orthorhombic Y2Ni2Ga (space group Immm), Pt-on-Ni substitution, substituted fraction x = 1/12
functional: r2SCAN meta-GGA
DOS near E_F (about ±0.4 eV): 0.696 states/eV per atom

(010) orthorhombic CaPtAl surface (space group Pbcm), 11.3 Å thick layer
functional: HSE06 hybrid DFT
remark: doubtful
DOS near E_F (about ±0.2 eV): 0.334 states/eV per atom

BaPdTe (space group P-6m2)
functional: DFT (PBEsol)
DOS near E_F (about ±0.4 eV): 0.194 states/eV per atom

tetragonal Nb2Ni2GeSi (space group P4mm), neutral Si-on-Ge antisite, vs. pure elements, 24 atoms/cell
functional: DFT (PBEsol)
energy of formation: -0.68 eV

(10-10) hexagonal Sr3AuIn3Ge2 surface (space group P-62m), 6.5 Å thick layer
functional: DFT (PBEsol)
surface energy γ: 0.89 J m-2

monoclinic Ge4SeTe3 (space group Cm), neutral Ge-on-Te antisite (site 2 of 3), vs. pure elements, 32 atoms/cell
functional: DFT (PBEsol)
remark: doubtful
energy of formation: 1.24 eV

tetragonal Sc2InAlC (space group P4/mmm)
functional: DFT (PBEsol)
single-crystal elastic constant C33: 202.1 GPa
single-crystal elastic constant C44: 98.69 GPa
polycrystalline Poisson's ratio ν (Hill average): 0.195

tetragonal RhCu2In (space group I-4m2)
functional: DFT (PBEsol)
bulk modulus B: 165 GPa

(11-20) rhombohedral LaPd2Ga surface (space group R-3m), 8.8 Å thick layer
functional: r2SCAN meta-GGA
surface energy γ: 1.19 J m-2

(100) orthorhombic BiF3 surface (space group Pnma), 9.8 Å thick layer
functional: DFT (PBEsol)
ionization energy: 7.47 eV

K3YCl6 (space group R-3), F substituting for Cl, 1 in 18
functional: DFT (PBEsol)
substitutional energy: -1.91 eV

WPt2Si3 (space group Pmc21)
functional: optB86b-vdW
remark: doubtful: it includes the strain energy of another functional's geometry
heat of formation: -0.52 eV per atom